{"compound": "amorphous SiO₂ with 4.1×10¹⁴ OH/cm²", "system": "reaction O-H* + Ru(acac)2(CO)2 → O-Ru(acac)(CO)2* + Hacac (Ru(acac)2(CO)2 = bis(acetylacetonato)dicarbonylruthenium) at a full inhibitor layer of (dimethylamino)trimethylsilane (bound by SiMe3(NMe2) + H* → SiC3H9* + C2H7N; 2.8 per nm²), less one molecule per cell,, 1.45 nm² cell, gas at 10 Pa", "method": "transition-state theory on r²SCAN+rVV10", "remark": "not checked against measurements; crowded by its periodic images; from a constrained structure, not a true saddle; one patch of a glass that a learned potential made; the slab has a lower form; the top may be a constrained point on the way into the layer; with estimated vibrations", "log10 of the site-normalized net reaction rate in s⁻¹ at 150 °C, with competing channels neglected": -13.6, "log10 of the site-normalized net reaction rate in s⁻¹ at 250 °C, with competing channels neglected": -11.7, "log10 of the site-normalized net reaction rate in s⁻¹ at 350 °C, with competing channels neglected": -10.4}
{"compound": "a-Si₃N₄ surface bearing 4.3 NH₂ groups and 4.3 NH groups per nm²", "system": "reaction RuCpEt(CO)2 → Ru(C5H5)Et(CO)* + CO (RuCpEt(CO)2 = dicarbonyl(cyclopentadienyl)(ethyl)ruthenium) at a full inhibitor layer of acetylacetone (enol) (bound by Hacac + NH2* → C5H7O2* + NH3; 3.4 per nm²), less one molecule per cell,, 1.16 nm² cell, gas at 10 Pa", "method": "transition-state theory on ωB97M-V//r²SCAN+rVV10", "remark": "not checked against measurements; a higher saddle may lie on the way; its edge-sharing tetrahedra may be unusually reactive; no saddle was found; one patch of a glass that a learned potential made; the products lie above the transition state; the slab has a lower form; with estimated vibrations", "log10 of the site-normalized net reaction rate in s⁻¹ at 150 °C, with competing channels neglected": -21.5, "log10 of the site-normalized net reaction rate in s⁻¹ at 250 °C, with competing channels neglected": -17.8, "log10 of the site-normalized net reaction rate in s⁻¹ at 350 °C, with competing channels neglected": -15.3}